Calculated properties

crystal & space group & functional & sliding energy barrier [meV/Å²] & energy barrier for interlayer sliding at the more resistant gap if two exist [meV/Å²] \\
\hline
Hf1 Se3 & P2₁/m, No. 11 & r2SCAN+rVV10 & 2.73 & 2.73 \\